DFT results

intermetallic CaLaIrIn (Amm2); PBEsol; density of states N(E) averaged over approximately EF ± 0.2 eV: 0.598 states/eV per atom; average vF: 3.721 10⁵ m/s; G_VRH: 25.05 GPa; polycrystalline Young's modulus (Hill): 65.87 GPa; orientationally averaged unscreened plasma frequency: 3.307 eV; ⟨ρλ⟩ (orientational average): 20.53 10⁻¹⁶ Ω m²
Rh3PtAl4 (Pmmm), at 6 GPa; r2SCAN+D3(BJ)+SOC; density of states N(E) averaged over approximately EF ± 0.2 eV: 0.248 states/eV per atom
scandium zirconium germanide (ScZr3Ge2) (P-4m2); MS0; density of states N(E) averaged over approximately EF ± 0.2 eV: 0.741 states/eV per atom
intermetallic TaPt2 (Cmcm), ε_[100] = -0.75%, uniaxial; r2SCAN; density of states N(E) averaged over approximately EF ± 0.2 eV: 0.385 states/eV per atom; elastic strain energy: 3.909 meV per atom; uniaxial stress (+ tensile, − compressive): -3.065 GPa
intermetallic MnRh2Ga (Fm-3m), ε_[001] = -1.5%, uniaxial; r2SCAN; density of states N(E) averaged over approximately EF ± 0.2 eV: 0.574 states/eV per atom; average vF: 3.215 10⁵ m/s; spin polarisation near the Fermi level: 62.80 %; largest on-site spin moment: 3.840 μ_B; elastic strain energy: 1.812 meV per atom; uniaxial stress (+ tensile, − compressive): -2.915 GPa
La2BiO2 (I4/mmm), +3.38% shear strain between [001] and [100]; LDA; density of states N(E) averaged over approximately EF ± 0.2 eV: 0.156 states/eV per atom; elastic strain energy: 2.237 meV per atom; shearing stress (τ): 0.944 GPa
intermetallic FePt2In (P4/mmm); HSE06 (remark: not the ground state); density of states N(E) averaged over approximately EF ± 0.2 eV: 0.240 states/eV per atom; spin polarisation near the Fermi level: -9.64 %; largest on-site spin moment: 3.507 μ_B
beryllium tin zinc telluride (BeSn2ZnTe4) (C2/m); r2SCAN+SOC; density of states N(E) averaged over approximately EF ± 0.2 eV: 0.227 states/eV per atom
CaF2-type PtAl2, ε_[001] = -1.2%, uniaxial; PBEsol; density of states N(E) averaged over approximately EF ± 0.2 eV: 0.393 states/eV per atom; average vF: 9.914 10⁵ m/s; elastic strain energy: 0.734 meV per atom; uniaxial stress (+ tensile, − compressive): -1.165 GPa
intermetallic CrPt2Ni2 (C2/m); PBEsol (remark: not the ground state); density of states N(E) averaged over approximately EF ± 0.2 eV: 1.149 states/eV per atom; spin polarisation near the Fermi level: 21.14 %; G_VRH: 114.7 GPa; polycrystalline Young's modulus (Hill): 298.0 GPa; largest on-site spin moment: 0.787 μ_B; Voigt-Reuss-Hill Poisson ratio ν_VRH: 0.298
yttrium silicide (YSi) (Cmcm), constrained to the YGa lattice; LDA; density of states N(E) averaged over approximately EF ± 0.2 eV: 0.598 states/eV per atom; average vF: 4.015 10⁵ m/s
Hf2CSi (Pmn21); PBEsol; density of states N(E) averaged over approximately EF ± 0.2 eV: 0.444 states/eV per atom; G_VRH: 61.04 GPa; polycrystalline Young's modulus (Hill): 141.3 GPa; Voigt-Reuss-Hill Poisson ratio ν_VRH: 0.157; polycrystalline longitudinal elastic wave velocity vl: 3.754 km/s; shear sound speed (polycrystalline): 2.394 km/s
molybdenum carbide (MoC) (Cmcm), external pressure of 8 GPa; LDA; density of states N(E) averaged over approximately EF ± 0.2 eV: 0.459 states/eV per atom; average vF: 6.106 10⁵ m/s
intermetallic Pd2CuIn (P4/mmm); LDA; density of states N(E) averaged over approximately EF ± 0.2 eV: 0.218 states/eV per atom; average vF: 6.648 10⁵ m/s
intermetallic WAl4 (I4/m); HISS+SOC; density of states N(E) averaged over approximately EF ± 0.2 eV: 0.343 states/eV per atom
zirconium oxide (Zr2O) (P42/mnm); HSE06; density of states N(E) averaged over approximately EF ± 0.2 eV: 0.355 states/eV per atom
Cr5Pt (Cmmm); r2SCAN (remark: doubtful); density of states N(E) averaged over approximately EF ± 0.2 eV: 0.410 states/eV per atom; spin polarisation near the Fermi level: 73.06 %; G_VRH: 87.64 GPa; polycrystalline Young's modulus (Hill): 214.3 GPa; largest on-site spin moment: 3.099 μ_B; Voigt-Reuss-Hill Poisson ratio ν_VRH: 0.223
intermetallic LiScCuAl (F-43m); WC; density of states N(E) averaged over approximately EF ± 0.2 eV: 0.132 states/eV per atom
LaPtAs (I41md); rev-vdW-DF2; density of states N(E) averaged over approximately EF ± 0.2 eV: 0.493 states/eV per atom
intermetallic Fe5Sn (Cmmm), constrained to the Fe5Ge lattice; r2SCAN+rVV10; density of states N(E) averaged over approximately EF ± 0.2 eV: 0.535 states/eV per atom; spin polarisation near the Fermi level: -42.05 %; largest on-site spin moment: 2.757 μ_B
In2GaAs2Sb (P3m1); LDA; density of states N(E) averaged over approximately EF ± 0.2 eV: 0.067 states/eV per atom
Mo2N (P-31m); BLYP; density of states N(E) averaged over approximately EF ± 0.2 eV: 0.669 states/eV per atom
intermetallic V2Mn (I4/mmm); r2SCAN+rVV10; density of states N(E) averaged over approximately EF ± 0.2 eV: 0.450 states/eV per atom; average vF: 5.185 10⁵ m/s
niobium tungsten tantalum silicide (NbWTa2Si4) (Pmm2); optB88-vdW; density of states N(E) averaged over approximately EF ± 0.2 eV: 0.486 states/eV per atom